{"formula": "C8H14O4", "sg": "P1", "case": "+1% biaxial strain in the (010) plane", "xc": "r²SCAN+D3(BJ)", "remark": "doubtful", "directionally averaged hole effective mass (harmonic mean) [m_0]": 3.740}